Calculated properties

amorphous oxide of In and Zn in the atomic ratio 2:1, O atom (bonded to 4 In; 3.34 Å from the defect) at interstitial H (charge -1; as a hydroxyl; nearest metals Zn at 2.4 Å, In at 2.8 Å, In at 2.9 Å, In at 3.0 Å and In at 3.1 Å) | r²SCAN (remark: not checked against measurements; a learned potential made the glass; metals trap two of the electrons, and in HSE06 such forms are almost never as stable as charge +1; without the cell's charged background, about 0.2 eV higher per unit of positive charge; with the core hole its sign may differ) | O 1s BE shift (initial state only) vs. mean O BE of the defect-free film -0.01 eV | initial-state ΔBE(O 1s) vs. the same atom without the defect -0.08 eV
GaSb (gallium(III) antimonide) in F$\bar{4}$3m, (111)[11$\bar{2}$] shear at a constant hydrostatic pressure of 4 GPa, other stress components relaxed, stress and strain relative to the hydrostatic state | GGA-PBEsol | true shear stress τ at γ = 1.4% 0.36 GPa | true shear stress τ at γ = 3.5% 0.87 GPa | true shear stress τ at γ = 7% 1.61 GPa | true shear stress τ at γ = 10.5% 2.19 GPa | true shear stress τ at γ = 14% 2.56 GPa | true shear stress τ at γ = 17.5% 2.73 GPa
amorphous oxide of In and Ga in the atomic ratio 1:2, Ga atom (bonded to 5 O; 3.07 Å from the defect) at interstitial H (charge -1; as H on metal; nearest metals Ga at 1.6 Å, Ga at 2.2 Å, Ga at 2.6 Å, In at 2.8 Å and Ga at 3.1 Å) | r²SCAN (remark: not checked against measurements; a learned potential made the glass; usually not the lowest form at this charge; without the cell's charged background, about 0.2 eV higher per unit of positive charge; with the core hole its sign may differ) | Ga 1s BE shift (initial state only) vs. mean Ga BE of the defect-free film 0.20 eV | initial-state ΔBE(Ga 1s) vs. the same atom without the defect 0.01 eV
reactant adduct in the vapor-phase protolysis step Ta(CH$_{3}$O)$_{3}$F$_{2}$ + CH$_{3}$OH → Ta(CH$_{3}$O)$_{4}$F + HF, multiplicity: singlet | PW6B95-D3(BJ)//ωB97X-D3(BJ) (remark: not checked against measurements) | enthalpy relative to the separated reactants at 298 K -69.2 kJ/mol
Mg ad-cluster of 4 atoms on Cu(100), energetically best arrangement flat on the substrate | r²SCAN+rVV10 | minimum Mg-Mg interatomic distance in the cluster 3.37 Å | shortest distance to a surface Cu atom 2.58 Å | net Bader charge of the cluster 4.18 e | m$_{s}$ of the cluster (Hirshfeld, net) 0.0 μB | cluster–substrate binding energy excluding the relaxation of the detached cluster (positive = bound) 7.95 eV
individual Pd atom on an uncovered TiC(100) substrate | transition-state theory on RPBE with r²SCAN+rVV10's prefactor (remark: the same calculation in r2SCAN+rVV10 missed its lab check on barriers) | hopping rate per path in the easiest direction at 25 °C 1.5e+07 s⁻¹ | hopping rate per path in the easiest direction at 100 °C 1.2e+08 s⁻¹ | hopping rate per path in the easiest direction at 250 °C 1.4e+09 s⁻¹ | hopping rate per path in the easiest direction at 400 °C 5.1e+09 s⁻¹
4H-carborundum, molybdenum dopant on a silicon site (MoSi), 4H polytype, charge 0, spin 1, on the quasi-cubic site of Si, about C3v symmetry, nucleus: C with 4 Si at 1.88 to 1.89 Å, 4.35 Å from the atom with the most spin, mean of 6 alike | DD-PBE0 on HSE06 geometries | isotropic HFCC for ¹³C 1.55 MHz | axial component b of the carbon-13 hyperfine tensor (A∥ = a + 2b) 0.32 MHz | local spin population from Voronoi analysis 0.004 electrons
amorphous Ga2O3, 12 non-hydroxyl O atoms (those within 4 Å of the defect) at interstitial H (charge -1; as a hydroxyl; nearest metals Ga at 2.4 Å, Ga at 2.6 Å, Ga at 2.8 Å, Ga at 2.8 Å and Ga at 2.9 Å) | r²SCAN (remark: not checked against measurements; a learned potential made the glass; metals trap two of the electrons; without the cell's charged background, about 0.2 eV higher per unit of positive charge) | mean O 1s binding energy shift in the initial-state approximation, relative to the same atoms without the defect -0.01 eV
H-transfer step SiH$_{3}$OC(CH$_{3}$)(CHC(CH$_{3}$)(O))* → SiH$_{2}$OC(CH$_{3}$)(CHC(CH$_{3}$)(O))* + H* on the Ni/Si-terminated NiSi(010) surface (axes b < a < c) | r²SCAN+rVV10//rev-vdW-DF2 (remark: the same calculation in rev-vdW-DF2 missed its lab check; a lower, chelated state may have been missed; the barrier may be too low, as DFT didn't follow the whole path) | transition-state energy relative to the adsorbed reactant 0.19 eV
amorphous oxide of In and Ga in the atomic ratio 1:5, Ga atom (bonded to 4 O; 2.91 Å from the defect) at interstitial H (charge -1; as H on metal; nearest metals Ga at 1.5 Å, In at 2.5 Å, Ga at 2.8 Å, Ga at 2.9 Å and Ga at 3.2 Å) | HSE06 on r²SCAN geometries (remark: such values missed their lab check; a learned potential made the glass; usually not the lowest form at this charge) | ⁷¹Ga C_Q 20.6 MHz
Si(100)-(2×1), with one F on each dimer atom, etch step F(g) → F (on the site's own Si), with the surface's Si-Si parted (the first reaction of F• near the Si-Si dimer bond of (*Si)2(*SiF)SiF; biaxially strained by -2%), 1.14 nm² cell | r²SCAN+rVV10 (remark: the etchant has already bound at the start; the saddle may be that of another motion) | zero-point correction to the activation barrier (from the start of the path) -0.02 eV | ZPE correction to the transition-state energy relative to the separated reactants 0.02 eV
adsorbed CH$_{3}$CH(CH$_{3}$)OH on Mo(110) (cyclopentadienyl precoverage 2.3 nm⁻²), slab cell with a surface area of 1.75 nm² | rev-vdW-DF2 | d(O_ads–Mo_surf), shortest 2.31 Å | adsorbate C–C bond length 1.51 Å | C–O bond length in the adsorbate 1.48 Å
protolytic elimination of HBr from BBr(NH$_{2}$)$_{2}$ + NH$_{3}$ to form B(NH$_{2}$)$_{3}$ in the gas phase | ωB97M-V//ωB97X-D3(BJ) | Eckart tunneling coefficient of the highest-lying transition state at 100 °C 1 | Eckart tunneling coefficient of the highest-lying transition state at 200 °C 1 | Eckart tunneling coefficient of the highest-lying transition state at 300 °C 1 | Eckart tunneling coefficient of the highest-lying transition state at 400 °C 1
hydroxylated α-Al$_{2}$O$_{3}$(0001) (15.3 bridging OH/nm²), band of the C-C stretch of CH2 bonded to C and Ru (mixed with the umbrella of CH3 bonded to C; scissor of CH2 bonded to C and Ru; the higher in wavenumber of 2 such; one mode per cell) at the reacting site after the step Ru(dmbd)(CO)3 → Ru(dmbd)(CO)2* + CO (dmbd = 2,3-dimethylbutadiene), 1.4 nm² per periodic cell | r²SCAN+rVV10 (remark: the product may have lower forms) | mean bond length ⟨r⟩ of the stretching bonds 1.437 Å | Cartesian spring constant between the bonded atoms along the internuclear axis 27.0 eV/Å² | relative weight of the specified vibration in the band 26 %
Co_3 adsorbed on Cl-covered α-cristobalite SiO$_{2}$(101) (4.9 Cl/nm²), most favorable adsorption geometry found, cluster unreacted with the surface | rev-vdW-DF2 (remark: the same calculation in r2SCAN+rVV10 missed its lab check; an atom lies within the surface; may include a change of the surface itself; rests on an intact structure that is metastable against reacting with the surface; a cluster reacted with the surface in this method; the flat form may be barely stable, or a saddle) | E$_{b}$/n relative to isolated adatoms (positive = attractive) 1.07 eV | single-atom removal energy, referenced to an isolated adatom on the surface 2.09 eV
Pt_4/RuO$_{2}$(110) (clean surface), not reacted with the substrate | RPBE (remark: the same calculation in r2SCAN+rVV10 missed its lab check; the slab's magnetism may be an artefact) | E$_{upright}$/heaped − E$_{flat}$ -0.25 eV
bare Co(0001), ordered monolayer of the carboxylic acid C13H10O2 (R-COOH → RCOO* + ½ H2, R = biphenyl-4-yl), 3.81 molecules per nm², 2 per cell | r²SCAN+rVV10 on rev-vdW-DF2 geometries (remark: not checked against measurements) | energy change per molecule on reaction of the gas with the uncoated surface (negative if energy is released) -1.76 eV | φ (uncoated substrate) 5.12 eV
MgZnSe2 in P-4m2, F on Se's site, an ordered alloy, with the pure elements as reservoirs | r²SCAN+rVV10 with HSE06 band edges (remark: not checked against measurements) | midgap formation energy -2.32 eV | favoured charge state with the Fermi energy at the middle of the band gap 1 e
transition state for the gas-phase protolysis reaction SiI$_{3}$CH$_{3}$ + HI → SiI$_{4}$ + CH$_{4}$, singlet reaction channel | ωB97X-D3(BJ) | magnitude of ν$_{imag}$ 513 cm⁻¹ | length of the extra silicon-hydrogen bond connecting the two reaction partners 1.79 Å | MBO of the extra Si–H bond between the two reactants 0.20 | overall charge on the first reactant's atoms by Hirshfeld (stockholder) partitioning 0.23 e
hafnon (hafnium(IV) silicate), fluorine–vacancy complex (FO–VHf), charge -1, atom: F with 1 Si at 1.62 Å and 1 Hf at 2.43 Å, part of the defect | PBEsol ΔSCF on r²SCAN geometries (remark: such values missed their lab check, which had only other elements) | ΔE$_{B}$(F 1s) relative to F_O (q = +1) -1.69 eV
t-phase Hf$_{0.25}$Zr$_{0.75}$O$_{2}$ (space group P42/nmc) with 3.12 cation% Ti, fully relaxed, single Zr$_{24}$Hf$_{7}$TiO$_{64}$ SQS | r²SCAN+rVV10 | effective coordination number around Ti 4.1 | mean Ti bond length 1.881 Å | effective coordination number around Zr 6.6 | mean Zr bond length 2.151 Å | effective coordination number around Hf 6.7 | mean Hf bond length 2.143 Å
the aqueous cleavage of the Ti-N bond of Ti(OH)3-NHTi(OH)3 (a cluster model of the oxidised surface of a nitride of Ti) by NH3, 3 further explicit waters, etchant at 1 mol/L, a path on which the metal first binds the new group | LC-ωPBE-D3(BJ)/SMD//B3LYP-D4 (remark: this method missed its lab check; no saddle was found, so a constrained structure stands in for it; includes the metal's uptake of water; the metal may hold too few waters; forms with a further bridge, which can be much lower, were left out) | free energy of the second transition state (Ti–N bond breaking) relative to the isolated reactants at 25 °C -10.8 kJ/mol
Pca2_1 ZrO$_{2}$ (101) slab in vacuum (8 cation layers), polar axis: c, adsorbed H$_{2}$O: 1 per face, cell area: 37 Å² | one-shot HSE06 on r²SCAN+rVV10 orbitals and geometries (remark: not checked against measurements; it may have no barrier to the lower form; sensitive to the arrangement of H; only metastable; the k-mesh can miss a band edge) | electron affinity from the bulk CBM at the negative polar surface 2.93 eV
Al–O bond cleavage in AlF$_{2}$(H$_{2}$O)-OAl(OH)$_{2}$(H$_{2}$O) (a cluster model of Al$_{2}$O$_{3}$) by OH⁻ in aqueous solution, explicit solvation by 3 extra waters, 1 molar etchant, hydrolytic mechanism | r²SCAN-D4/SMD//B3LYP-D4 (remark: this method missed its lab check; the change with temperature is unreliable; the metal has fewer neighbors than in many solids, so may react far more easily than its film; the metal may hold too few waters; ωB97M-V's barriers on metals are below measured ones; forms with a further bridge, which can be much lower, were left out) | log10(k$_{Eyring}$/s⁻¹) per bond at 80 °C with 1 mol/L etchant 9.8
Sc substituting for one Ta atom at a depth of 1.2 Å in Si-terminated TaSi$_{2}$(10$\bar{1}$2) | BEEF-vdW on rescaled rev-vdW-DF2 geometries (remark: the same calculation in rev-vdW-DF2 missed its lab check on pure metals) | substitution energy E$_{sub}$ (Sc on the Ta site, elemental solid reference states) -0.41 eV | ΔE$_{seg}$ (this site minus the equivalent site at 4.2 Å depth) -0.90 eV
fully passivated Ge(100)-2×1 with one SH on each dimer atom along one side of the row and one H on each along the other, band of the Mo-O stretch of O bonded to Mo (the lower in wavenumber of 2 such; one mode per cell) at the reacting site after the step S-H* + MoO2Cl2 → S-MoO2Cl* + HCl, 1.3 nm² per periodic cell | GGA-PBEsol (remark: not checked against measurements; the product may have lower forms; rough, from few k-points) | in-plane IR intensity per cell (x + y) 180 km/mol
a-InGaZnO$_{4}$ obtained at a quenching rate of 3 K ps⁻¹, O atom (bonded to 2 In and 1 Ga; 3.90 Å from the defect) at interstitial H (charge -1; as H on metal; nearest metals In at 1.8 Å, Zn at 2.5 Å, Ga at 2.9 Å, In at 3.1 Å and Ga at 3.1 Å) | r²SCAN (remark: such values missed their lab check; a learned potential made the glass; usually not the lowest form at this charge; includes a lasting rearrangement of the glass) | ¹⁷O quadrupole coupling constant (C_Q) 4.10 MHz | electric field gradient asymmetry parameter 0.39
V$_{2}$AlC (vanadium aluminium carbide) in P6$_{3}$/mmc, O at a vacancy trap on the Al sublattice | PBEsol on rescaled r²SCAN geometries (remark: not checked against measurements) | base-10 logarithm of the number of vacancies per host atom needed to bind half of the oxygen atoms at 100 °C -7.0 | base-10 logarithm of the number of vacancies per host atom needed to bind half of the oxygen atoms at 400 °C -4.4 | base-10 logarithm of the number of vacancies per host atom needed to bind half of the oxygen atoms at 800 °C -3.2
amorphous In-Ga-Zn oxide (In:Ga:Zn = 10:1:1), Zn atom (bonded to 5 O; 2.71 Å from the defect) at interstitial H (charge +1; as a hydroxyl; nearest metals In at 2.6 Å, In at 2.6 Å, Zn at 2.7 Å, In at 2.8 Å and In at 3.3 Å) | r²SCAN (remark: such values missed their lab check; a learned potential made the glass) | ⁶⁷Zn quadrupolar coupling constant C_Q -19.5 MHz | electric field gradient asymmetry parameter 0.79
clean anatase-TiO$_{2}$(101) slab, surface Ti atom (bonded to 5 O, and to S of the adsorbate; 0.7 Å below the adsorbate-free surface's top heavy atom) beside intact adsorbed EtSH, θ = 0.86 nm⁻² | r²SCAN on r²SCAN+rVV10 geometries | Ti Bader charge (ground state) 2.26 e | Bader charge of Ti with the core hole (hole charge included) 2.05 e
aminated m-HfO$_{2}$(001) carrying 3.8 μ2-NH$_{2}$ and 3.8 μ2-OH per nm², band of the rock of NH2 bonded to two Hf (one mode per cell) at the reacting site after the step N-H* + MoO2Cl2 → N-MoO2Cl* + HCl, 1.1 nm² per periodic cell | GGA-PBEsol (remark: such values missed their lab check in r2SCAN+rVV10; the product may have lower forms) | harmonic vibrational frequency 557 cm⁻¹
perovskite-type SrZrO$_{3}$ in which germanium replaces 1 of the zirconium atoms in 8 formula units, space group P$\bar{1}$, zero stress | LDA (remark: not checked against measurements) | calculated band-gap energy 3.83 eV